Simulation summary

GGA-PBEsol run on orthorhombic hafnium tungsten iridium oxide Hf2WIrO8 (100) (Cmm2), film thickness 10.2 Å (remark: doubtful: the cell isn't fully relaxed) finished: work function = 5.21 eV